Compound, System, Functional, Remark, "ω_min of the optical phonons at Γ (48-atom cell, nonanalytic term excluded) [cm-1]", "Gamma-point frequency of the top optical branch (48-atom cell, nonanalytic term omitted) [cm-1]"
rutile cell of 16 TiO₂ formula units with substitution of 1 Ga for Ti and 1 Cl for O, "lowest-energy configuration found, relaxed to zero stress, space group Cm", GGA-PBEsol, not checked against measurements; the rutile cell can't hold a distortion that may lower it, 57, 838
rutile TiO2 with 1 Ga for Ti and 1 V for Ti in 16 formula units, "lowest arrangement found, stress-free, space group Cm", GGA-PBEsol, not checked against measurements, 48, 826